{"formula": "trigonal AlGaInSb3", "sg": "No. 156", "xc": "SevenNet-l3i5 (machine-learned potential)", "E_form [eV/atom]": -0.13}
{"formula": "tetragonal B2C2Gd", "sg": "No. 127", "xc": "PET-OMat-S (machine-learned potential)", "E_form [eV/atom]": -0.51}
{"formula": "tetragonal N2TiZr", "sg": "No. 123", "xc": "DFT-LDA", "remark": "doubtful: it includes the strain energy of another functional's geometry", "E_form [eV/atom]": -2.07}
{"formula": "trigonal Cd6SSe4Te", "sg": "No. 156", "xc": "GGA-PBEsol", "E_form [eV/atom]": -0.52}
{"formula": "tetragonal AgBrSSr", "sg": "No. 129", "xc": "r²SCAN", "E_form [eV/atom]": -1.41}
{"formula": "rhombohedral Pb3Si5", "sg": "No. 160", "xc": "r²SCAN", "remark": "doubtful: it includes the strain energy of another functional's geometry", "E_form [eV/atom]": 0.39}
{"formula": "monoclinic BInNSb", "sg": "No. 8", "xc": "rVV10", "E_form [eV/atom]": 0.20}
{"formula": "monoclinic GeSiSn2", "sg": "No. 12", "xc": "WC", "remark": "doubtful: it includes the strain energy of another functional's geometry", "E_form [eV/atom]": 0.10}
{"formula": "rhombohedral Al4As3GaSb2", "sg": "No. 160", "xc": "GGA-PBE", "remark": "doubtful: it includes the strain energy of another functional's geometry", "E_form [eV/atom]": -0.31}
{"formula": "orthorhombic Cr2IP", "sg": "No. 31", "xc": "SevenNet-l3i5 (machine-learned potential)", "remark": "doubtful", "E_form [eV/atom]": -0.20}
{"formula": "tetragonal germanium oxide (GeO2)", "sg": "No. 137", "xc": "PBE+D3", "E_form [eV/atom]": -1.42, "measured": "GeO2 (hexagonal, P3121): formation enthalpy -551 kJ/mol, or -1.904 eV/atom (298 K)"}
{"formula": "cubic C3NZr4", "sg": "No. 221", "xc": "GGA-PBEsol", "remark": "doubtful: it includes the strain energy of another functional's geometry", "E_form [eV/atom]": -1.23}